DFT results

B diffusion along the Σ3(112)[11̄0] symmetric tilt GB in fcc Rh by RPBE (remark: the same calculation in r2SCAN missed its lab check) => E_seg relative to the most stable bulk Rh site (negative = bound) -0.95 eV